Simulation summary

DFT (r2SCAN) predicts that LiNaO2 (space group Cmcm, #63) (remark: doubtful: it includes the strain energy of another functional's geometry) has an energy of mixing from LiO and NaO in the P63/mmc structure of 98.53 meV/atom.
DFT-PBEsol gives LiNa7O8 (space group C2/m, #12) (remark: doubtful: the cell and its end members may not have kept one structure) an energy of mixing from LiO and NaO in the P63/mmc structure of 43.42 meV/atom.